First-principles data

Compound	Symmetry	Functional	Result
BaPtAg	P-6m2, hexagonal	r2SCAN meta-GGA	ρλ product along the least favorable axis 67.1 ×10⁻¹⁶ Ω m²
Li5Sn2	R-3m, rhombohedral	r2SCAN meta-GGA	ρλ product along the least favorable axis 28.2 ×10⁻¹⁶ Ω m²
Ca2YCu2	P4/mbm	r2SCAN meta-GGA	ρλ product along the least favorable axis 31.4 ×10⁻¹⁶ Ω m²
La4Cu3Ag	Pmm2, orthorhombic	r2SCAN meta-GGA	ρλ product along the least favorable axis 27.3 ×10⁻¹⁶ Ω m²; transport spin polarisation 3 %
Cu2AuZn	Pmm2, orthorhombic	r2SCAN meta-GGA	ρλ product along the least favorable axis 8.52 ×10⁻¹⁶ Ω m²
Na3Cr2US6	C2/m, monoclinic	r2SCAN meta-GGA	ρλ product along the least favorable axis 676 ×10⁻¹⁶ Ω m²; transport spin polarisation 100 %
MnB4	Immm, orthorhombic	r2SCAN meta-GGA	ρλ product along the least favorable axis 90.6 ×10⁻¹⁶ Ω m²
La3Zn2Ge4	C2/m, monoclinic	r2SCAN meta-GGA	ρλ product along the least favorable axis 52.4 ×10⁻¹⁶ Ω m²
LaYAg	I4mm	r2SCAN meta-GGA	ρλ product along the least favorable axis 34.4 ×10⁻¹⁶ Ω m²; transport spin polarisation -19 %
Ti4Co2Al5	P2/m	r2SCAN meta-GGA	ρλ product along the least favorable axis 57.1 ×10⁻¹⁶ Ω m²
Ti3NbC2	R-3m, rhombohedral	r2SCAN meta-GGA	ρλ product along the least favorable axis 12.6 ×10⁻¹⁶ Ω m²
Ca3Pt2Ag	Cmmm, orthorhombic	r2SCAN meta-GGA	ρλ product along the least favorable axis 21.7 ×10⁻¹⁶ Ω m²
La2Cu2In	Pbam, orthorhombic	r2SCAN meta-GGA	ρλ product along the least favorable axis 30.2 ×10⁻¹⁶ Ω m²
LiMnBr4	P2/m, monoclinic	r2SCAN+U+rVV10	ρλ product along the least favorable axis 250 ×10⁻¹⁶ Ω m²; transport spin polarisation 100 %
Sr4Ca8Mg	C2/m, monoclinic	r2SCAN meta-GGA	ρλ product along the least favorable axis 27.6 ×10⁻¹⁶ Ω m²
Ca3RhSi3	Cmcm	r2SCAN meta-GGA	ρλ product along the least favorable axis 88.8 ×10⁻¹⁶ Ω m²